Simulation summary

formula & system & functional & remark & result \\
\hline
bare, unpassivated amorphous InGaZnO$_{4}$ & surface Ga atom (bonded to 4 O, and to O of the adsorbate; 2.2 Å below the adsorbate-free surface's top heavy atom) beside intact adsorbed MoO2Cl2, coverage 0.86 per nm² & HSE06 ΔSCF on r2SCAN+rVV10 geometries & its lab check passed, but had no case like this; one small patch, and a learned potential made the glass; partly dissociated, with a bond stretched by over 18%; at best metastable, as a reacted form is lower & binding energy offset of the gallium 2p3/2 photoemission peak from the substrate's own peak 0.63 eV \\
β-Si$_{3}$N$_{4}$(0001) (6.0 NH$_{2}$/nm², 6.0 NH/nm²) & Ga atom (in C2H6Ga; bonded to 2 C, and to N of the surface) of the adsorbed product of the step N-H* + GaMe3 → N-GaMe2* + CH4, coverage 0.67 per nm² & HSE06 ΔSCF on r2SCAN+rVV10 geometries & not checked against measurements; the product may have lower forms & chemical shift of the Ga 2p3/2 binding energy referenced to Ga bonded to 3 C in trimethylgallium (TMG) vapor -1.49 eV \\